First-principles data

compound	space group	theory	E − E(P3m1) [meV atom⁻¹]
CSi	No. 194	GFN1-xTB (tight binding)	851.3